First-principles data

Within GLLB-SC, trigonal MgZn5S3Te3 in P3m1 is found to have a CBM effective mass of 0.18 mₑ.